HfRhPtAu in Pmmm | PET-OMAD-S (machine-learned potential) | lowest optical phonon at the zone centre (negative if imaginary) 102.8 cm⁻¹